DFT results

Au3Ag2In2 (P-1), (001) surface, 6.6 Å film by MS-B86bl (remark: doubtful: it includes the strain energy of another functional's geometry) => specific surface energy 0.76 J m-2
Nb2WMo8 (C2/m), (001) surface, 13.6 Å film by PET-MAD-S 1.6 (machine-learned potential) => specific surface energy 3.09 J m-2
PtPd5Ag4(1 1 0) (P4/mmm), 3.9 Å thick layer by HSE (remark: doubtful: it includes the strain energy of another functional's geometry) => specific surface energy 1.28 J m-2
Mn2FeSn(1 1 0) (F-43m), 8.4 Å thick layer by rMS-RPBEl (remark: doubtful: it includes the strain energy of another functional's geometry) => specific surface energy 0.92 J m-2
LiPrGe(10-10) (P-62m), 6.2 Å thick layer by GGA-PBEsol (remark: doubtful: the cell may not be fully relaxed) => specific surface energy 1.19 J m-2
Ti2Ta2C3(0 0 1) (C2/m), 5.2 Å thick layer by GGA-PBEsol => specific surface energy 2.52 J m-2
ordered In0.25Al0.75P0.25As0.75(11-20) (R3m), 6.1 Å thick layer by r2SCAN+SOC (remark: doubtful: it includes the strain energy of another functional's geometry) => specific surface energy 0.86 J m-2
LuLaO2(11-20) (R-3m), 10.1 Å thick layer by GGA-PBEsol => specific surface energy 1.52 J m-2
Mg2Zn2S3Te (Cm), (010) surface, 6.0 Å film by HSE => specific surface energy 0.41 J m-2
InGa5N6 (C2), (100) surface, 14.6 Å film by HSE => specific surface energy 1.82 J m-2
TiMn2Ga5(1 0 0) (I4/mmm), 3.8 Å thick layer by MACE-MPA-0 (machine-learned potential) => specific surface energy 1.27 J m-2
Ga3N2P(1 1 0) (Cmc2_1), 10.2 Å thick layer by MACE-MPA-0 (machine-learned potential) => specific surface energy 0.70 J m-2
BaPd4Ge4(0 0 1) (I4/m), 4.8 Å thick layer by SCAN+rVV10 (remark: doubtful: it includes the strain energy of another functional's geometry) => specific surface energy 0.89 J m-2
Ir3Zn2 (R-3m), (10-11) surface, 9.4 Å film by HSE (remark: doubtful: it includes the strain energy of another functional's geometry) => specific surface energy 2.37 J m-2
LiMgH3(11-20) (R-3), 5.0 Å thick layer by WC (remark: doubtful: it includes the strain energy of another functional's geometry) => specific surface energy 0.61 J m-2
Y3NiSn5(10-10) (P-62m), 19.9 Å thick layer by r²SCAN => specific surface energy 0.50 J m-2
RuCo2Ni3Al6 (P2/m), (100) surface, 6.0 Å film by HSE (remark: doubtful: it includes the strain energy of another functional's geometry) => specific surface energy 1.94 J m-2
Ba2SiO2S2(0 1 0) (P2_1/m), 6.1 Å thick layer by GGA-PBEsol => specific surface energy 0.45 J m-2
Ni3Si4(0 1 0) (C2/m), 3.6 Å thick layer by DFT-LDA (remark: doubtful: it includes the strain energy of another functional's geometry) => specific surface energy 1.82 J m-2
TaWN(10-10) (P31m), 13.5 Å thick layer by MACE-MPA-0 (machine-learned potential) => specific surface energy 2.26 J m-2
TaNbMoCr(1 1 0) (F-43m), 8.9 Å thick layer by HSE (remark: doubtful: it includes the strain energy of another functional's geometry) => specific surface energy 2.89 J m-2
BaCo2Ga5(0 1 0) (Immm), 17.2 Å thick layer by r²SCAN => specific surface energy 1.08 J m-2
BaGaAlTe4(1 0 0) (P4/nbm), 8.4 Å thick layer by r2SCAN+D4 (remark: doubtful: it includes the strain energy of another functional's geometry) => specific surface energy 0.30 J m-2
Ti4SiC2Sb(11-20) (P-6m2), 7.8 Å thick layer by optPBE-vdW (remark: doubtful: it includes the strain energy of another functional's geometry) => specific surface energy 1.92 J m-2
lutetium oxyselenide(11-20) (P6_3/mmc), 3.7 Å thick layer by vdW-DF-cx (remark: doubtful: it includes the strain energy of another functional's geometry) => specific surface energy 1.17 J m-2
LaZr2Sn (Cmcm), (001) surface, 6.6 Å film by PET-OMat-S (machine-learned potential) => specific surface energy 1.23 J m-2
Rh5Ni(1 1 0) (P4/mmm), 5.7 Å thick layer by r²SCAN => specific surface energy 2.57 J m-2
SrPSe3(1 1 0) (P2_1/c), 9.2 Å thick layer by r²SCAN (remark: doubtful: it includes the strain energy of another functional's geometry) => specific surface energy 0.55 J m-2
Zr3GaN(1 1 0) (Cmcm), 12.9 Å thick layer by r2SCAN+D3(BJ)-ATM (remark: doubtful: it includes the strain energy of another functional's geometry) => specific surface energy 2.37 J m-2
MnP-type vanadium(II) sulfide(1 1 0), 6.9 Å thick layer by r²SCAN => specific surface energy 1.31 J m-2
LiTl(1 1 0) (Pm-3m), 12.1 Å thick layer by r2SCAN+SOC (remark: doubtful) => specific surface energy 0.47 J m-2
Cu2GeS2Te (Imm2), (100) surface, 3.9 Å film by r²SCAN => specific surface energy 0.33 J m-2